1. IrOs₂Te₆ (space group Pbca): r2SCAN, harmonic single-axis r.m.s. atomic displacement √⟨u²⟩ of Te at T = 298 K (r2SCAN meta-GGA) 0.063 Å